First-principles data

We ran r²SCAN+rVV10 on bare Ru(0001) following hydrogen adsorption, 23.8 × 10¹⁴ cm⁻² H added (A = 0.76 nm² per surface cell) (remark: from a provisional projection) and found that its mean H-Ru ICOHP (added H bonded to 3 Ru, in an fcc hollow) is -1.61 eV and its mean H-Ru bond order ICOBI (added H bonded to 3 Ru, in an fcc hollow) is 0.23.